Crystal & Symmetry & Method & C44 [GPa] & C55 [GPa] & C66 [GPa] \\
\hline
orthorhombic YLaTe₃ & Cmcm & r2SCAN+rVV10 & 10.7 & 24.8 & 35.0 \\